First-principles data

α-quartz SiO2, Al(Si)–V(O) pair, charge 0, spin 1/2, about C1 symmetry, nucleus: Si with 3 O at 1.60 to 1.61 Å, with the most spin by r²SCAN on HSE06 geometries (remark: this charge is never the stable one) -> net spin on the atom (in its Voronoi cell) 0.552 electrons
the gas-phase dissociative electron attachment e⁻ + BMe2(NHtBu) → BMe2⁻ + NHtBu by PBE0-D3(BJ)//ωB97X-D3(BJ) (remark: not checked against measurements) -> thermochemical threshold energy at 0 K 5.44 eV
MoP (P-6m2) by LAK (remark: not checked against measurements) -> Fermi surface area summed over both spins 26.3 Å⁻², mean Fermi velocity 7.13 ×10⁵ m/s, density of states at the Fermi level 0.357 states/(eV atom)
Si, Ge(Si)–H(i) pair, spin magnetic moments of 1 and 0 μB in charge states 0 and -1, respectively, metastable in charge state 0 by r2SCAN (remark: one charge is never the lowest (negative U)) -> mass-weighted displacement ΔQ between the charge states (0/-1) 1.67 amu^½ Å, largest displacement of an atom between the charge states (0/-1) 0.20 Å
a free-standing (111) film of 8 cation layers cut from polar orthorhombic (Pca21) Hf0.5Zr0.5O2, polar axis c, Hf and Zr in alternate planes, in-plane lattice relaxed, with areas as cut, bare by r²SCAN+rVV10 (remark: not checked against measurements) -> spacing between cation layers 7 and 8 (counted from the polarization's positive face) 2.970 Å
SrTiO3 perovskite, (110) film, 0% epitaxial strain, R3c structure, pseudocubic cell with a ≤ b by r²SCAN+rVV10 (remark: not checked against measurements; its symmetry isn't settled) -> lattice constant a 3.897 Å, lattice constant b 3.897 Å, lattice constant c 3.897 Å, volume per formula unit 59.18 Å³, mean bond angle at the anions that join octahedra 173.1 degrees
low-density amorphous InGaZnO4 (5.53 g/cm³), O atom (bonded to 1 In and 2 Ga at 1.88 to 2.24 Å), non-defective cell, melt-quench realization 8 by HSE06 on r²SCAN geometries (remark: such values missed their lab check; a learned potential made the glass) -> quadrupole coupling C_Q of ¹⁷O 3.31 MHz
AlClF2(a) → AlF2(a) + Cl(a) on CoAl(110)-Al/Co by harmonic transition-state theory on rev-vdW-DF2 (remark: this method missed its lab check on barriers) -> log10 of the forward rate constant in s⁻¹ (200 °C) 11.9, log10 of the forward rate constant in s⁻¹ (300 °C) 12.1, log10 of the forward rate constant in s⁻¹ (400 °C) 12.2, log10 of the backward rate constant in s⁻¹ (300 °C, per site at unit coverages) 9.8, log10 of the reaction probability per collision from the gas (300 °C) 0.0